## Ru2Si in Pnma, (100) face, 7.9 Å film
r²SCAN results
density of electronic states g(E) within roughly 0.2 eV on either side of the Fermi level: 0.706 states/eV per atom

## ZrTiSi4 in Amm2
PBEsol results
density of electronic states g(E) within roughly 0.2 eV on either side of the Fermi level: 0.231 states/eV per atom